First-principles data

crystal, space group, case, method, calculated E_g [eV]
(11-20)-oriented KScO2 surface, P63/mmc, 6.4 Å slab, HSE12, 4.05